Simulation summary

Mo2IrRh [P4/mmm], +2.4% biaxial strain in the (001) plane, other dimensions held | DFT-r2SCAN | computed band gap Eg: 0.00 eV
Sr2GeO4 (strontium orthogermanate) [I4/mmm, #139] | DFT-r2SCAN (remark: without LO-TO splitting) | highest phonon wavenumber at q = 0 (without LO–TO splitting): 613 1/cm
AgMgSn [I4mm, #107], at the lattice parameters of AgInSn | DFT (LDA) (remark: doubtful) | average band velocity magnitude at EF: 10.04 10⁵ m/s
Ge3Si [P3m1, #156], -1% (0001) biaxial strain | GFN1-xTB (tight binding) | E_strain: 2.363 meV atom⁻¹ | avg. in-plane stress (+ = tension): -1.623 GPa